Computed values

optB86b-vdW on r2SCAN geometries run on hexagonal tantalum mononitride (TaN) (space group P-6m2), vacancy-mediated Ge diffusion, on the N sublattice, in a pair with one N vacancy (remark: not checked against measurements; activation energies built on it missed their lab check) finished: barrier to migration parallel to the (001) plane = 4.30 eV, upper bound on the migration barrier for three-dimensional diffusion = 7.38 eV, highest saddle-point energy for solute jumps, relative to the most stable solute–vacancy pair = 3.55 eV